## amorphous phase of InGaZnO4 (3 K/ps quench), O atom (neighbours Zn at 1.92 Å (which has 4 O), Zn at 1.94 Å (4 O), Zn at 2.12 Å (4 O), In at 2.12 Å (5 O)), undefected host, quenched structure no. 4
DFT (r2SCAN) results
remark: not checked against measurements; a learned potential made the glass
initial-state O 1s core-level shift (CLS) from the mean O binding energy in the defect-free film: 0.33 eV